Computed values

Sc2CAs (P6_3/mmc, no. 194) by LAK → cell volume per atom 16.7 Å³/atom
In2Al2PAs3 (R3m, no. 160), applied [1-100]–[11-20] shear of +3.38% by DFT (r2SCAN) → lowest zone-centre optic mode frequency (negative when imaginary) 44.37 cm-1
MnZn6CoN2 (I4/mmm, no. 139) by DFT-PBEsol (remark: doubtful) → density 7.100 g/cm³, average nearest-neighbor distance 2.100 Å, cell parameter a 5.898 Å, c-axis lattice parameter 7.183 Å, average nearest-neighbor distance around Co (CN = 2) 1.782 Å, average nearest-neighbor distance around Mn (CN = 2) 1.810 Å
BaIr2Cu (Cm) by hybrid DFT (HSE06) → N(E) within ~0.4 eV of EF 0.644 states/eV per atom
SrCuSn3 (I4mm, no. 107) by DFT-PBEsol (remark: without LO-TO splitting) → maximum zone-center phonon frequency (no LO-TO splitting) 195 cm-1
FePt (Fddd, no. 70) by DFT (r2SCAN) → N(E) within ~0.4 eV of EF 0.669 states/eV per atom, DOS spin polarization near EF -59.71 %, largest on-site spin moment 3.272 μB [measured: FePt (CuAuI type, P4/mmm): ordered moment = 2.8 μB (for Fe, 300 K, ordered, moment parallel to c, neutron diffraction)]
HgInBiSe (R3m, no. 160) by DFT-PBEsol → N(E) within ~0.2 eV of EF 0.124 states/eV per atom
MgZn4Se5 (I-4m2, no. 119) by hybrid DFT (HSE06) → ΘD (elastic) 270.3 K
MgZn4S4Se (R3m, no. 160), (0001) in-plane biaxial strain of +1% by DFT (r2SCAN) → computed lowest direct band-gap energy E_dir 2.208 eV
CO2 (Pnma), at 3 GPa by r2SCAN+D3(BJ)-ATM → computed bandgap energy 7.53 eV
Ba3SrCa2F6 (C2/m, no. 12) by SevenNet-l3i5 (machine-learned potential) (remark: doubtful: it relaxed to a cell whose proportions differ from the given one's by over 8%) → formation energy from the elements -2.88 eV per atom
Pt2CdB (P-3m1, no. 164) by hybrid DFT (HSE06) → formation energy from the elements -0.28 eV per atom